{"formula": "Ga2InSc3N6", "sg": "C2/m", "xc": "DFT (PBE)", "remark": "doubtful: the cell and its end members may not have kept one structure", "ΔE_mix vs. P4/mmm ScInN2 and P4/mmm ScGaN2 [meV per atom]": 1.071}